Simulation summary

Al in Fm-3m, Si-F pair (Si on Al's site and F off-centre on a vacant Al site), 108-site supercell, 3.23 Å apart, on lattice sites 2.82 Å apart, sharing 1 host neighbour, F beside 3 Al
functional: DFT (r2SCAN)
minimum F-Al distance: 1.93 Å
displacement of F from the ideal lattice site: 1.52 Å

reaction cyclo[C(C(C)(CH))CHCHCCHCH]* → CHCHC(C(C)(CH))CHCHC* on Ru(10-11)
functional: RPBE//rev-vdW-DF2
E$_a$ from the adsorbed reactant: 1.06 eV

electron ionization of gaseous Ir(CO)$_3$(NO) with neutral loss of Ir(CO)$_3$ to leave NO⁺ and 2 free electrons
functional: B2GP-PLYP-D3(BJ)//ωB97X-D3(BJ)
remark: not checked against measurements
thermochemical threshold E$_{th}$(0 K): 11.84 eV

monoclinic ZrO2 in P21/c, Cr on Zr's site, in its lowest form at each charge
functional: DD-r2SCAN
remark: the supercell may bias an open shell's anisotropy; not checked against measurements
minimum principal component of the elastic dipole tensor for q = 0 (positive = expansive): -15.3 eV
second-largest principal component of the elastic dipole tensor for charge state 0 (positive if the defect expands the lattice): -6.0 eV
highest principal component of the elastic dipole tensor, P$_{max}$ (charge state 0, positive for expansion of the host): 0.5 eV

otherwise H-covered Si(001)-2×1, with its top two layers of Ge, reaction Cl* + H* → HCl(g) (recombinative desorption; both atoms leave one Ge atom) with both atoms from the first of two neighbouring top atoms that aren't dimerised (GeH-Cl and GeH-H), 2.36 nm² cell
functional: transition-state theory on HSE06-D3(BJ)//r2SCAN+rVV10
remark: r2SCAN+rVV10 missed its lab check on barriers
log10 of k in 1/s for the activated step at a temperature of 400 °C: -0.2
log10 of k in 1/s for the activated step at a temperature of 600 °C: 3.0
log10 of k in 1/s for the activated step at a temperature of 800 °C: 5.1
log10 of k in 1/s for the activated step at a temperature of 1000 °C: 6.5

excess Cu atom in non-crystalline W$_{50}$Si$_{20}$N$_{30}$, relaxed from the largest voids, mean over sites
functional: DFT (r2SCAN)
remark: this method missed its lab check; a learned potential made the glass; the glass settled further at some sites; other atoms move most in some hops; single hops understate the barrier to diffusion
minimum single-hop barrier: 1.03 eV
solution energy at the transition state of the lowest-barrier hop (bulk Cu reference): 1.72 eV

cyclo[CH(SiH$_3$)CHCHCHCH](ads) on NiSi(111), Ni/Si-terminated
functional: detailed balance with unit sticking on r2SCAN+rVV10//rev-vdW-DF2
remark: the same calculation in rev-vdW-DF2 missed its lab check on binding energies
log10 k$_{des}$ (s⁻¹) at 200 °C: -2.7
log10 k$_{des}$ (s⁻¹) at 300 °C: 1.1
log10 k$_{des}$ (s⁻¹) at 400 °C: 3.7

amorphous In-Ga-Zn oxide (In:Ga:Zn = 2:3:1), O atom (bonded to 2 Ga and 1 Zn; to 3 Ga without the defect; 3.20 Å from the defect) at an O vacancy holding one H (charge -1; as H on metal; the missing O was bonded to 1 In, 2 Ga and 1 Zn; nearest metals Zn at 1.5 Å, Ga at 1.8 Å, Ga at 2.1 Å, Zn at 2.6 Å and In at 3.6 Å)
functional: DFT (r2SCAN)
remark: not checked against measurements; a learned potential made the glass; metals trap two of the electrons, and in HSE06 such forms are almost never as stable as charge +1; without the cell's charged background, about 0.2 eV higher per unit of positive charge; with the core hole its sign may differ
initial-state O 1s core-level binding energy shift relative to the O average in the defect-free film: -0.62 eV
defect-induced initial-state shift in the O 1s binding energy of the same atom: -0.58 eV

polar orthorhombic ZrO$_2$ (space group 29) with cation-site Yb at 12.5% and compensating O vacancies on 3.12% of the O sublattice, stress-free, one quasi-random Zr28Yb4O62 cell, single domain, axis 1 the long one and 3 along the polarization as counted from fluorite
functional: hybrid DFT (HSE06)
remark: not checked against measurements; the polar phase is strongly distorted; functionals disagree widely
d33,f piezo coefficient of a clamped thin film (c-axis direction): -0.62 pm/V

gaseous ZnEt(SH)⁺, doublet, cation of: ethyl(sulfanyl)zinc
functional: ωB97X-D3(BJ)
ZPE: 1.938 eV

MoSi$_2$(110)/w-AlN(0001)/MoSi$_2$(110) heterostructure under short-circuit boundary conditions, 8 cation planes thick, tetragonal MoSi2 strained to fit the film, abrupt single-domain model
functional: PBEsol on r2SCAN+rVV10 geometries
remark: not checked against measurements; an electrode reconstructed
normal component of the electric field within the film (negative if directed against the polarisation): -0.3 MV/cm

an adlayer of CHC on Al/Co-terminated CoAl(110), 0.91 nm² cell
functional: rev-vdW-DF2
remark: at best metastable in rev-vdW-DF2
work function Φ at 9.9 nm⁻²: 3.80 eV
mean net charge per adsorbate from Bader analysis, coverage 9.9 per nm²: -0.99 e